## zinc-blende ZnS (F-43m), Sn on Zn's site, charge 0, atom: Zn with 4 S at 2.33 to 2.34 Å, 4.1 Å from the defect
DFT-r2SCAN results
ground-state partial charge on zinc from Bader analysis: 0.94 e
change in Zn Bader charge relative to the perfect crystal: 0.00 e

## hydroxylated wurtzite ZnO(0001), with 5.6 bridging OH per nm², surface Zn atom (bonded to 3 O, and to N of the adsorbate; 1.1 Å below the adsorbate-free surface's top heavy atom) beside the adsorbed product of the step O-In(NMe2)2* + H2O → O-In(NMe2)(OH)* + HNMe2 (earlier: In(NMe2)3 monomer binds at O-H and loses NMe2 as HNMe2), coverage 0.92 per nm²
r²SCAN on r²SCAN+rVV10 geometries results
remark: the slab has an unscreened polarization field; the product may have lower forms
Bader effective charge of zinc in the ground state: 1.24 e
QTAIM charge of Zn in the presence of the core hole, including the hole's charge: 1.81 e

## am-InGaZnO₄ with a surface OH concentration of 6.9 per nm², surface Zn atom (bonded to 4 O; 2.6 Å below the adsorbate-free surface's top heavy atom) beside reacted Zr(NEtMe)4 (turned into C12H33N4Zr (with H from the slab, on Ga and O)), coverage = 0.43/nm2
r²SCAN on r²SCAN+rVV10 geometries results
remark: one small patch, and a learned potential made the glass; the surface is metastable, as it has a lower form; other products may be lower
Bader effective charge of zinc in the ground state: 1.31 e
QTAIM charge of Zn in the presence of the core hole, including the hole's charge: 1.90 e

## chlorinated α-Al₂O₃ (0001), terminal Cl at 5.1 nm⁻², bridging OH at 5.1 nm⁻², Zn atom (in C2H5Zn; bonded to C, and to 2 O of the surface) of the adsorbed product of the step O-H* + ZnEt2 → O-ZnEt* + C2H6, coverage = 0.73/nm2
r²SCAN on r²SCAN+rVV10 geometries results
remark: the product may have lower forms
Bader effective charge of zinc in the ground state: 0.91 e
QTAIM charge of Zn in the presence of the core hole, including the hole's charge: 1.45 e
adsorbate Bader electron gain in the core-hole state (overstates charge transfer): 0.25

## interstitial Zn in amorphous Ir₄₅Ta₅₅, seeded in the largest open-volume sites and relaxed, site-averaged
DFT-r2SCAN results
remark: a learned potential made the glass
atoms-in-molecules (AIM) charge on Zn at the saddle of the easiest diffusion jump: -0.16 e
Bader atomic volume of Zn at the saddle point of the lowest-barrier jump: 12.9 Å³
Zn magmom at the transition state of the easiest hop: 0 μB
nearest-neighbour distance of Zn at the saddle point of the lowest-barrier hop: 2.42 Å

## zirconium diboride (P6/mmm, #191), Zn-for-Zr substitution
DFT-r2SCAN results
Bader charge on Zn: 0.84 e
magnetic moment on the Zn atom: 0 μB
trace of the relaxation volume tensor: -2.6 Å³
d_min(Zn-B): 2.54 Å
d_min(Zn-Zr): 3.13 Å